First-principles data

compound, space group, method, V/N [Å3/atom]
orthorhombic Nd-Ni-Al compound NdNiAl4, No. 63, r2SCAN meta-GGA, 17.8
Zr3S4, I4/mmm, r²SCAN+rVV10, 19.3